| Compound | Symmetry | Case | Theory | Remark | E$_{vac}$ − E$_F$ [eV] |
|---|---|---|---|---|---|
| tetragonal Y$_5$Sn$_3$ | I4/mcm, #140 | (101) face, t$_{film}$ = 5.4 Å | LDA | - | 3.6 |
| hexagonal HfPtGe | P$\bar{6}$2m, #189 | (10$\bar{1}$0) face, t$_{film}$ = 17.4 Å | HSE06 | - | 3.5 |
| PuBi | Fm-3m | (110) surface, 8.9 Å film | PBEsol+SOC | not the ground state | 3.7 |
| tetragonal TiTaMo$_2$ | P4mm, #99 | (110) face, t$_{film}$ = 11.1 Å | HISS | - | 4.7 |